{"compound": "AlN (aluminium nitride)", "space_group": "P63mc", "system": "primary knock-on nitrogen atom, WZ, 4 bonds to Al, 192-atom cell, 0 K, knock-on ≈3° off [11-20], 38° from head-on with a bonded atom, impact parameter b = 0.2 Å to N 3.1 Å ahead, E_PKA = 20.6 eV, single run", "method": "r2SCAN molecular dynamics", "elapsed time t at peak PE [fs]": 61.1, "recoil atom displacement at peak potential energy [Å]": 3.69, "d_min(Al–Al) reached in the cell [Å]": 2.52, "minimum Al–N distance reached in the cell [Å]": 1.39, "d_min(N–N) reached in the cell [Å]": 1.28}